DFT results

| compound | space group | case | method | volume per atom [Å³/atom] |
|---|---|---|---|---|
| Al4N3P | P3m1 | at 6 GPa | HSE | 12.0 |
| Y3ZnAl2 | P4/mmm | - | HSE | 23.2 |